Simulation summary

Q: What does PBEsol give for Ba3OS2 (P-3m1)?
A: The elastic constant C13 is 37.94 GPa, the elastic constant C33 is 83.22 GPa, the elastic constant C44 is 34.68 GPa, the Poisson's ratio (Hill average) is 0.306, the longitudinal speed of sound in a polycrystal is 4.120 km/s and the transverse speed of sound in a polycrystal is 2.177 km/s.

Q: What does MACE-MPA-0 (machine-learned potential) give for CoIrNbRu (Pmmm, No. 47) (+1.6% biaxial strain in the (001) plane, other dimensions held) (remark: without LO-TO splitting)?
A: The highest zone-center phonon frequency is 181 cm⁻¹.

Task: estimate the r2SCAN result for Cs6OSTe (P3m1, No. 156) (remark: doubtful: the cell and its end members may not have kept one structure).
Answer: energy of mixing from Cs6OTe2 and Cs6OS2 in the P-3m1 structure 12.89 meV/atom

Task: estimate the MACE-MPA-0 (machine-learned potential) result for Mg5ZnS3Se3 (R3).
Answer: lowest optical phonon at the zone centre (negative if imaginary) 67.60 cm⁻¹

Q: What does r2SCAN+D3(BJ) give for F6NO2Ru (Cmmm, No. 65) (at 6 GPa)?
A: The lattice constant a is 6.197 Å, the lattice constant b is 6.610 Å, the lattice constant c is 5.336 Å, the density is 3.967 g/cm³ and the mean distance to the nearest neighbour is 1.632 Å.

Q: What does PBEsol give for Ag6In (C2/m, No. 12) (remark: without LO-TO splitting)?
A: The highest zone-center phonon frequency is 157 cm⁻¹.

Q: What does HSE06 give for Y2Fe4Si3Ge (Amm2) (-2.4% biaxial strain in the (001) plane)?
A: The calculated band gap is 0.00 eV.

Q: What does HSE06+D3 give for auric bromide (P-1, No. 2) (at 1.5 GPa) (remark: without LO-TO splitting)?
A: The highest zone-center phonon frequency is 264 cm⁻¹.

Q: What does HSE06 give for CdMg2S2Se2Zn (Cm, No. 8)?
A: The calculated band gap is 2.78 eV.

Q: What does HSE12s give for Hf2N (P-3m1)?
A: The volume is 15.6 Å³ per atom.

Task: estimate the PET-OMat-S (machine-learned potential) result for AgCu4La (F-43m, No. 216).
Answer: bulk modulus 88 GPa

Experiment gives ZnSnSb2 (chalcopyrite, I-42d) a band gap of 0.4 eV.
Task: estimate the HISS result for zinc tin antimonide (Cm, No. 8).
Answer: calculated band gap 0.00 eV